Calculated properties

r2SCAN on r2SCAN+rVV10 geometries gives an O atom (in CHMnO2; bonded to C; accepting an H bond from O) of the adsorbed product of the step O-Mn(EtCp)* + HCOOH → O-Mn(O2CH)* + EtCpH (earlier: Mn(EtCp)2 binds at O-H and loses EtCp as EtCpH) on hydroxylated α-cristobalite SiO2(101) (single silanols, 4.9 OH/nm²) (adsorbate coverage of 0.61 per nm²) (remark: the product may have lower forms) an atoms-in-molecules (AIM) charge on O in the ground state of -1.22 e, a Bader atomic charge q(O) in the core-hole final state, hole charge counted of -0.69 e and an adsorbate's uptake of Bader electrons in response to core ionisation (overstates the charge transfer) of 0.18.

HSE06 predicts that Mo on In's site next to Si on In's site in bixbyite In2O3 (space group Ia-3) (charge +2, spin 1, on the In site with 6 O at a mean 2.19 Å and the In site with 6 O at a mean 2.19 Å, about C1 symmetry, nucleus: In with 6 O at 2.16 to 2.33 Å, 3.41 Å from the atom with the most spin) (remark: the isotropic part lacks core polarization) has an A_iso(¹¹⁵In) of 80.5 MHz and an anisotropic ¹¹⁵In hyperfine interaction constant b (A∥ = a + 2b) of 1.32 MHz.